Formula & System & Method & Remark & Result \\
\hline
breaking of the Si-O bond in a cluster model of SiO$_2$, Si(OH)$_3$-OSi(OH)F$_2$, on reaction with OH⁻ in the aqueous phase & 3 further explicit waters, etchant at 1 mol/L, associative path & PBE0-D3(BJ)/SMD//B3LYP-D4 & this method missed its lab check & G(reactant complex) − G(separated reactants) at 25 °C -53.6 kJ/mol; Gibbs energy change at 25 °C on going from the separated reactants to transition state 1 (Si-O formation accompanied by 2 H transfers) 14.2 kJ/mol; ΔG of the adduct intermediate with respect to the separate reactants at 25 °C -18.9 kJ/mol; ΔG of TS2 vs. separated reactants (Si–O cleavage, 25 °C) 3.2 kJ/mol; Gibbs free energy of the product complex relative to the separated reactants at 25 °C -47.8 kJ/mol \\
aqueous cleavage of the Zn-O bond of Zn(OH)(H2O)2-OGa(OH)2(H2O) (a cluster model of an oxide of In, Ga, Zn or Sn, such as IGZO or ITO) by water & 3 further explicit waters, in pure water, hydrolysis & ωB97M-V/SMD//B3LYP-D4 & this method missed its lab check; includes the metal's uptake of water; the metal may hold too few waters; forms with a further bridge, which can be much lower, were left out & G(reactant complex) − G(separated reactants) at 25 °C -4.5 kJ/mol; Gibbs free energy of activation for Zn–O bond cleavage at 25 °C relative to the separated reactants 24.9 kJ/mol; Gibbs free energy of the product complex relative to the separated reactants at 25 °C 10.7 kJ/mol \\
the aqueous cleavage of the Si-O bond of SiH(OH)2-OSiH3 (a cluster model of hydrogen silsesquioxane) by acid hydrolysis with H3O⁺ & 3 further explicit waters, etchant at 1 mol/L, associative path & ωB97M-V/C-PCM//B3LYP-D4 & this method missed its lab check; probably too high, as the hydronium must stay beside the bond & G(reactant complex) − G(separated reactants) at 25 °C 37.8 kJ/mol; Gibbs free energy of the first transition state (Si-O bond formation and H transfer) relative to the separated reactants at 25 °C 82.6 kJ/mol; ΔG of the adduct intermediate with respect to the separate reactants at 25 °C 75.4 kJ/mol; Gibbs free energy ΔG at 25 °C of the second transition state, in which the Si–O bond breaks and H is transferred, referenced to infinitely separated reactants 80.7 kJ/mol; Gibbs free energy of the product complex relative to the separated reactants at 25 °C 49.7 kJ/mol \\
the aqueous cleavage of the Ge-O bond of Ge(OH)3-OH by HF2⁻ & 3 further explicit waters, etchant at 1 mol/L, associative path & ωB97M-V/SMD//B3LYP-D4 & this method missed its lab check & G(reactant complex) − G(separated reactants) at 25 °C 10.2 kJ/mol; G(TS1) − G(separated reactants) for Ge–F formation at 25 °C 26.3 kJ/mol; Gibbs free energy of the first intermediate (adduct) relative to the separated reactants at 25 °C 8.4 kJ/mol; Gibbs energy ΔG at 25 °C of transition state 2 (2 hydrogen transfers) referenced to infinitely separated reactants 22.1 kJ/mol; ΔG(separated reactants → adduct Int2) at 25 °C 12.2 kJ/mol; G(TS3, Ge-O breaking) − ΣG(isolated reactants) at 25 °C 22.9 kJ/mol \\
aqueous Si–N bond cleavage in Si(NH$_2$)$_2$F-NHSiH$_3$ (Si3N4 cluster model) by H2O with the assistance of NH$_3$ & 3 further explicit waters, etchant at 1 mol/L, associative path & r2SCAN-D4/SMD//B3LYP-D4 & this method missed its lab check & G(reactant complex) − G(separated reactants) at 25 °C 23.3 kJ/mol; Gibbs free energy of the first transition state (Si-O bond formation and H transfer) relative to the separated reactants at 25 °C 41.6 kJ/mol; Gibbs free energy of the first intermediate (adduct) relative to the separated reactants at 25 °C 12.9 kJ/mol; ΔG(separated reactants → adduct Int2) at 25 °C -27.8 kJ/mol; ΔG(INT3, adduct) vs. separated reactants at 25 °C -13.1 kJ/mol; G$_{rel}$ of the 4th TS (H transfer, 25 °C, zero at separated reactants) 12.8 kJ/mol \\
the aqueous cleavage of the B-F bond of [B(OH)F2-F]⁻ by acid hydrolysis with H3O⁺ & 3 further explicit waters, etchant at 1 mol/L, dissociative path & LC-ωPBE-D3(BJ)/SMD//B3LYP-D4 & this method missed its lab check & G(reactant complex) − G(separated reactants) at 25 °C 16.9 kJ/mol; Gibbs energy of the first transition state relative to the separated reactants (B-F breaks and H transfer, 25 °C) 82.6 kJ/mol; free-energy change at 25 °C from the separated reactants to the intermediate with the bond broken and the site left vacant 79.9 kJ/mol; Gibbs free energy of the product complex relative to the separated reactants at 25 °C 35.6 kJ/mol \\
breaking of the Si-O bond in a cluster model of SiO$_2$, Si(OSiH$_3$)(OH)$_2$-OSiH$_3$, on reaction with HF$_2$⁻ in the aqueous phase & 3 further explicit waters, etchant at 1 mol/L, associative path & PBE0-D3(BJ)/SMD//B3LYP-D4 & this method missed its lab check & G(reactant complex) − G(separated reactants) at 25 °C 11.2 kJ/mol; Gibbs free energy of the first transition state (Si-F bond formation and H transfer) relative to the separated reactants at 25 °C 51.8 kJ/mol; Gibbs free energy of the first intermediate (adduct) relative to the separated reactants at 25 °C 37.2 kJ/mol; ΔG(separated reactants → adduct Int2) at 25 °C 43.8 kJ/mol; G(TS3, Si-O breaking) − ΣG(isolated reactants) at 25 °C 46.9 kJ/mol; Gibbs free energy of the product complex relative to the separated reactants at 25 °C 15.4 kJ/mol \\
OH⁻-mediated Si–O bond scission in aqueous Si(OH)$_3$-OGa(OH)$_2$(H$_2$O) (a molecular model of gallium silicate) & 3 further explicit waters, etchant at 1 mol/L, associative path & ωB97M-V/C-PCM//B3LYP-D4 & this method missed its lab check; includes the metal's uptake of water; the metal may hold too few waters; forms with a further bridge, which can be much lower, were left out & G(reactant complex) − G(separated reactants) at 25 °C -86.4 kJ/mol; Gibbs energy change at 25 °C on going from the separated reactants to transition state 1 (Si-O formation accompanied by 2 H transfers) 22.1 kJ/mol; ΔG of the adduct intermediate with respect to the separate reactants at 25 °C -36.0 kJ/mol; ΔG of TS2 vs. separated reactants (Si–O cleavage, 25 °C) -27.3 kJ/mol; Gibbs free energy of the product complex relative to the separated reactants at 25 °C -67.0 kJ/mol \\
aqueous cleavage of the Si-O bond of SiF2-O in the ring SiF2O(SiH2O) (a cluster model of strained SiO2) by acid hydrolysis with H3O⁺ & 3 further explicit waters, etchant at 1 mol/L, associative path & ωB97M-V/SMD//B3LYP-D4 & this method missed its lab check; probably too high, as the hydronium must stay beside the bond & G(reactant complex) − G(separated reactants) at 25 °C 33.6 kJ/mol; ΔG of the adduct intermediate with respect to the separate reactants at 25 °C 0.7 kJ/mol; Gibbs free energy of the product complex relative to the separated reactants at 25 °C -75.8 kJ/mol \\
W–O bond cleavage in WO$_2$(OH)-OWO$_2$OH (a cluster model of WO$_3$) by H$_2$SO$_4$ in aqueous solution & 3 further explicit waters, etchant at 1 mol/L, its parts already together, a path on which the metal first binds the new group & r2SCAN-D4/SMD//B3LYP-D4 & this method missed its lab check; includes the metal's uptake of water; the metal may hold too few waters; forms with a further bridge, which can be much lower, were left out & G(reactant complex) − G(separated reactants) at 25 °C -8.4 kJ/mol; G(TS1) − G(separated reactants) for W–O formation at 25 °C 2.2 kJ/mol; ΔG of the first intermediate (bond unbroken, new non-aqua ligand on the metal) vs. separated reactants at 25 °C -28.8 kJ/mol; free energy of the second transition state (formation of the W–O bond) relative to the isolated reactants at 25 °C -7.9 kJ/mol; ΔG of the second intermediate vs. separated reactants (bond intact, new ligand other than H2O on the metal, 25 °C) -19.1 kJ/mol; G(TS3, W-O breaking) − ΣG(isolated reactants) at 25 °C 13.8 kJ/mol \\
the aqueous cleavage of the Ge-O bond of Ge(OH)3-OH by HF with H3O⁺ & 3 further explicit waters, etchant at 1 mol/L, its parts already together, associative path & ωB97M-V/SMD//B3LYP-D4 & this method missed its lab check & G(reactant complex) − G(separated reactants) at 25 °C 25.9 kJ/mol; Gibbs free energy of the first transition state (Ge-F bond formation and H transfer) relative to the separated reactants at 25 °C 36.4 kJ/mol; Gibbs free energy of the first intermediate (adduct) relative to the separated reactants at 25 °C 28.6 kJ/mol; ΔG(separated reactants → adduct Int2) at 25 °C 6.9 kJ/mol; ΔG(INT3, adduct) vs. separated reactants at 25 °C -2.4 kJ/mol; G(TS3, Ge-O breaking) − ΣG(isolated reactants) at 25 °C 14.1 kJ/mol \\
Si–O bond cleavage in Si(OH)$_2$F-OSiH$_3$ (a cluster model of SiO$_2$) by HF in aqueous solution & no further explicit waters, etchant at 1 mol/L, associative path & LC-ωPBE-D3(BJ)/SMD//B3LYP-D4 & this method missed its lab check & G(reactant complex) − G(separated reactants) at 25 °C 11.0 kJ/mol; Gibbs free energy of the first transition state (Si-F bond formation and H transfer) relative to the separated reactants at 25 °C 92.7 kJ/mol; Gibbs free energy of the first intermediate (adduct) relative to the separated reactants at 25 °C 6.7 kJ/mol; ΔG(separated reactants → TS2) at 25 °C (H transfer) 93.8 kJ/mol; ΔG(separated reactants → adduct Int2) at 25 °C 25.6 kJ/mol; Gibbs free energy of the product complex relative to the separated reactants at 25 °C 1.9 kJ/mol \\
Si–N bond cleavage in Si(NH$_2$)$_3$-NHBH$_2$ (a cluster model of SiBN) by H$_3$PO$_4$ in aqueous solution & 3 further explicit waters, etchant at 1 mol/L, associative path & ωB97M-V/SMD//B3LYP-D4 & this method missed its lab check & G(reactant complex) − G(separated reactants) at 25 °C -8.0 kJ/mol; Gibbs free energy of the first transition state (Si-O bond formation and H transfer) relative to the separated reactants at 25 °C 21.7 kJ/mol; Gibbs free energy of the first intermediate (adduct) relative to the separated reactants at 25 °C -70.3 kJ/mol; ΔG(separated reactants → TS2) at 25 °C (H transfer) 29.1 kJ/mol; ΔG(separated reactants → adduct Int2) at 25 °C 25.1 kJ/mol; G(TS3, Si-N breaking) − ΣG(isolated reactants) at 25 °C 27.4 kJ/mol \\
Y silicate Y-O bond cleavage by HF (Y(OH)$_2$(H$_2$O)-OSi(OH)$_3$ cluster, water as solvent) & 3 further explicit waters, etchant at 1 mol/L, a path on which the metal first binds the new group & PBE0-D3(BJ)/SMD//B3LYP-D4 & this method missed its lab check; includes the metal's uptake of water; the metal may hold too few waters; forms with a further bridge, which can be much lower, were left out & G(reactant complex) − G(separated reactants) at 25 °C -65.2 kJ/mol; G(TS1) − G(separated reactants) for Y–F formation at 25 °C -47.6 kJ/mol; ΔG of the first intermediate (bond unbroken, new non-aqua ligand on the metal) vs. separated reactants at 25 °C -87.1 kJ/mol; Gibbs energy ΔG at 25 °C of transition state 2 (2 hydrogen transfers) referenced to infinitely separated reactants -64.1 kJ/mol; ΔG of the second intermediate vs. separated reactants (bond intact, new ligand other than H2O on the metal, 25 °C) -63.0 kJ/mol; G(TS3, Y-O breaking) − ΣG(isolated reactants) at 25 °C -50.1 kJ/mol \\
aqueous cleavage of the Si-O bond of Si(CH3)3-OSi(OH)3 (a cluster model of a silylated oxide or low-k film) by HF with HCl & 3 further explicit waters, etchant at 1 mol/L, its parts already together, direct path with no adduct & ωB97M-V/C-PCM//B3LYP-D4 & this method missed its lab check & G(reactant complex) − G(separated reactants) at 25 °C 18.7 kJ/mol; Gibbs energy at 25 °C of the activated complex (formation of Si–F, rupture of Si–O, 2 hydrogen transfers) taking the separated reactants as zero 91.1 kJ/mol; Gibbs free energy of the product complex relative to the separated reactants at 25 °C 13.4 kJ/mol \\
In–As bond cleavage in InCl$_2$(H$_2$O)-AsH$_2$ (a cluster model of InAs) by HBr in aqueous solution & 3 further explicit waters, etchant at 1 mol/L, its parts already together, a path on which the metal first binds the new group & ωB97M-V/C-PCM//B3LYP-D4 & this method missed its lab check; includes the metal's uptake of water; the metal may hold too few waters & G(reactant complex) − G(separated reactants) at 25 °C 20.7 kJ/mol; G(TS1) − G(separated reactants) for In–Br formation at 25 °C 32.7 kJ/mol; ΔG of the first intermediate (bond unbroken, new non-aqua ligand on the metal) vs. separated reactants at 25 °C -9.2 kJ/mol; ΔG(separated reactants → TS2) at 25 °C (H transfer) 46.7 kJ/mol; ΔG of the second intermediate vs. separated reactants (bond intact, new ligand other than H2O on the metal, 25 °C) -11.4 kJ/mol; G(TS3, In-As breaking) − ΣG(isolated reactants) at 25 °C -10.8 kJ/mol \\
the aqueous cleavage of the Ga-Sb bond of GaCl2(H2O)-SbH2 (a cluster model of GaSb) by H3PO4 & 3 further explicit waters, etchant at 1 mol/L, direct path with no adduct & ωB97M-V/SMD//B3LYP-D4 & this method missed its lab check; includes the metal's uptake of water; the metal may hold too few waters & G(reactant complex) − G(separated reactants) at 25 °C 9.8 kJ/mol; Gibbs energy at 25 °C of the activated complex (formation of Ga–O, rupture of Ga–Sb, 2 hydrogen transfers) taking the separated reactants as zero 107.5 kJ/mol; Gibbs free energy of the product complex relative to the separated reactants at 25 °C 2.7 kJ/mol \\
Zr-N scission by OH⁻ at an oxidized Zr nitride surface (aqueous, cluster model Zr(OH)$_3$-NH$_2$) & 3 further explicit waters, etchant at 1 mol/L, hydrolysis & DLPNO-CCSD(T)/CBS//B3LYP-D4 plus ωB97M-V/SMD solvation & this method missed its lab check; includes the metal's uptake of water; the metal may hold too few waters & G(reactant complex) − G(separated reactants) at 25 °C -111.4 kJ/mol; Gibbs free energy of activation for Zr–N bond cleavage at 25 °C relative to the separated reactants -67.4 kJ/mol; Gibbs free energy of the product complex relative to the separated reactants at 25 °C -97.9 kJ/mol \\
the aqueous cleavage of the Si-N bond of Si(OH)3-N(SiH3)2 (a cluster model of silicon nitride) by NH2OH (by its O) & 3 further explicit waters, etchant at 1 mol/L, associative path & PBE0-D3(BJ)/SMD//B3LYP-D4 & this method missed its lab check & G(reactant complex) − G(separated reactants) at 25 °C 8.9 kJ/mol; G(TS1) − G(separated reactants) for Si–O formation at 25 °C 49.7 kJ/mol; Gibbs free energy of the first intermediate (adduct) relative to the separated reactants at 25 °C 45.5 kJ/mol; ΔG(separated reactants → TS2) at 25 °C (H transfer) 76.4 kJ/mol; ΔG(separated reactants → adduct Int2) at 25 °C 62.2 kJ/mol; Gibbs free energy of the product complex relative to the separated reactants at 25 °C -0.1 kJ/mol \\
attack of HF(aq) that breaks the Si–N bond of Si(NH$_2$)(OH)$_2$-N(SiH$_3$)$_2$ (a cluster representing silicon nitride) & 3 further explicit waters, etchant at 1 mol/L, associative path & ωB97M-V/C-PCM//B3LYP-D4 & this method missed its lab check & G(reactant complex) − G(separated reactants) at 25 °C 4.0 kJ/mol; G(TS1) − G(separated reactants) for Si–F formation at 25 °C 27.0 kJ/mol; Gibbs free energy of the first intermediate (adduct) relative to the separated reactants at 25 °C -29.0 kJ/mol; ΔG(separated reactants → adduct Int2) at 25 °C 44.2 kJ/mol; ΔG(INT3, adduct) vs. separated reactants at 25 °C 27.2 kJ/mol; ΔG‡ of TS4 (Si–N bond scission) measured from the separated reactants at 25 °C 27.5 kJ/mol \\
the aqueous oxidation of the Si-B bond of SiH2(OH)-BH3⁻ (a cluster model of boron-doped silicon) by HO2⁻ & 3 further explicit waters, etchant at 1 mol/L, one-step oxidation & r2SCAN-D4/SMD//B3LYP-D4 & this method missed its lab check; continuum solvation is poor at so high a charge & G(reactant complex) − G(separated reactants) at 25 °C 11.3 kJ/mol; Gibbs energy of the transition state relative to the separated reactants (Si-O forms, B-O forms, Si-B breaks, O-O breaks and H transfer, 25 °C) 45.7 kJ/mol; Gibbs free energy of the product complex relative to the separated reactants at 25 °C -466.9 kJ/mol \\
the aqueous cleavage of the Si-O bond of SiH2(OSiH3)-OSiH3 (a cluster model of hydrogen silsesquioxane) by OH⁻ & 3 further explicit waters, etchant at 1 mol/L, associative path & LC-ωPBE-D3(BJ)/SMD//B3LYP-D4 & this method missed its lab check & G(reactant complex) − G(separated reactants) at 25 °C 40.7 kJ/mol; Gibbs free energy of the first transition state (Si-O bond formation and H transfer) relative to the separated reactants at 25 °C 43.7 kJ/mol; ΔG of the adduct intermediate with respect to the separate reactants at 25 °C 6.5 kJ/mol; ΔG of TS2 vs. separated reactants (Si–O cleavage, 25 °C) 24.5 kJ/mol; Gibbs free energy of the product complex relative to the separated reactants at 25 °C -4.7 kJ/mol \\
the aqueous cleavage of the Ge-H bond of GeH(GeH3)2-H (a cluster model of germanium) by water & 4 further explicit waters, in pure water, direct path with no adduct & ωB97M-V/SMD//B3LYP-D4 & this method missed its lab check & G(reactant complex) − G(separated reactants) at 25 °C 22.1 kJ/mol; transition-state Gibbs energy with respect to the separated reactants at 25 °C (Ge-O bond forming, Ge-H bond breaking, 5 hydrogen transfers) 189.9 kJ/mol; Gibbs free energy of the product complex relative to the separated reactants at 25 °C 24.3 kJ/mol \\
hydrolytic scission of the Si–Si bond of the silicon model cluster Si(SiH$_3$)(OH)$_2$-SiH$_3$ in water with F⁻ assistance & 3 further explicit waters, etchant at 1 mol/L, associative path & PBE0-D3(BJ)/SMD//B3LYP-D4 & this method missed its lab check & G(reactant complex) − G(separated reactants) at 25 °C 5.0 kJ/mol; Gibbs free energy of the first transition state (Si-O bond formation and H transfer) relative to the separated reactants at 25 °C 72.8 kJ/mol; Gibbs free energy of the first intermediate (adduct) relative to the separated reactants at 25 °C 63.8 kJ/mol; free energy of the second transition state (Si–Si bond breaking) with respect to the isolated reactants at 25 °C 65.0 kJ/mol; second-intermediate free energy referenced to the free reactants (bond broken, entering group bonded to the centre, 25 °C) 39.5 kJ/mol; TS3 Gibbs energy vs. free reactants (2 H transfers, 25 °C) 37.2 kJ/mol \\